First-principles data

Within DFT-r2SCAN, zirconium monosulfide [P4/nmm] (under uniaxial strain of -2% in the [100] direction) is found to have a near-Fermi-level density of states (DOS, window half-width ≈ 0.2 eV) of 0.629 states/eV per atom, a mean magnitude of the group velocity on the Fermi surface of 4.687 10⁵ m/s, an energy relative to the unstrained structure of 1.827 meV per atom and a uniaxial stress (tension positive) of -1.681 GPa.